Simulation summary

crystal  space group  method  average volume per atom [A^3/atom]
Ca4 Ge3 Si1 Sr4  I4mm  r2SCAN meta-GGA  31.6
Co1 Fe5 Pt4  Pmmm  PET-OMat-S (machine-learned potential)  12.8